Al5AsSb4 in R3m, (11-20) surface, 8.6 Å film; PBEsol; ionization energy 4.97 eV
ordered AlP0.75As0.25 in #8, (010) surface, 7.9-Å-thick slab; r2SCAN; ionization energy 5.93 eV
ordered Ga0.5Al0.5As in #160, (11-20) surface, 4.0-Å-thick slab; HSE06; ionization energy 5.90 eV
ordered CdSe0.5Te0.5 in #156, (11-20) surface, 4.5-Å-thick slab; HSEsol; ionization energy 6.33 eV